interstitial O near the interface of SiO2 on 4H-SiC(1-100), 4.7 Å into the amorphous SiO2 from interface 2, bonded to 1 O + 1 Si at charge 0, bonded to 2 Si at charge -2 | HISS (remark: one site in one model; the same calculation in HSE06 missed its lab check) | thermodynamic transition level ε(0/-1) relative to the 4H-SiC valence band maximum 1.67 eV | thermodynamic transition level ε(-1/-2) relative to the 4H-SiC valence band maximum 1.73 eV